Task: estimate the r2SCAN+rVV10 result for CF2 adsorbed on the bare (111) facet of Al (coverage 0.91 per nm², intact) (remark: this method missed its lab check; at best metastable, as a reacted form is lower in r2SCAN+rVV10).
Answer: adsorption energy (negative if bound) -1.68 eV

Q: What does CCSD(T)-corrected RPA+rSE//r2SCAN+rVV10 give for HfCl4 adsorbed on amorphous SiO2 functionalized with Si-CH3 groups at 4.1 per nm² (coverage 0.69 per nm², intact) (remark: not checked against measurements; one small patch, and a learned potential made the glass; at best metastable, as a reacted form is lower in r2SCAN+rVV10)?
A: The adsorption energy (negative if bound) is -0.90 eV.

Q: What does r2SCAN+rVV10//rev-vdW-DF2 give for CH3 adsorbed on Si-terminated tetragonal WSi2(112) (remark: the same calculation in rev-vdW-DF2 missed its lab check)?
A: The adsorption energy (negative if bound) is -2.87 eV and the formation energy (against CH4(g) and H2(g)) is -0.52 eV.

Task: estimate the RPBE-D3//r2SCAN+rVV10 result for HfBr4 adsorbed on hydroxylated monoclinic ZrO2(-111), with 4.5 bridging OH per nm² (coverage 0.75 per nm², intact) (remark: not checked against measurements; a bond of the surface opens).
Answer: adsorption energy (negative if bound) -2.69 eV

Task: estimate the rev-vdW-DF2 result for Mo(CO)6 on bare CoSi2(111) terminated by a Si-Co-Si trilayer (coverage 0.91 per nm², intact) (remark: not checked against measurements; at best metastable, as a reacted form is lower in r2SCAN+rVV10).
Answer: adsorption energy (negative if bound) -0.32 eV

Task: estimate the ωB97M-V//r2SCAN+rVV10 result for RuO4 on 1 ML H-capped 4H-SiC(0001) (one H atop each top Si) (coverage 1.02 per nm², intact) (remark: not checked against measurements; at best metastable, as a reacted form is lower in r2SCAN+rVV10).
Answer: adsorption energy (negative if bound) -0.30 eV

Task: estimate the RPA@PBEsol//r2SCAN+rVV10 result for Mo(CO)6 on Si0.5Ge0.5(100)-(2×1):H, one H on every dimer atom (coverage 0.82 per nm², intact) (remark: not checked against measurements; one random arrangement of the alloy).
Answer: adsorption energy (negative if bound) -0.37 eV

Task: estimate the r2SCAN+rVV10//rev-vdW-DF2 result for SiF4/δ-Ni2Si(100) (Ni-terminated, axes b < a < c) (remark: the same calculation in rev-vdW-DF2 missed its lab check).
Answer: adsorption energy (negative if bound) -0.39 eV and formation energy (against HF(g), SiH4(g) and H2(g)) -5.93 eV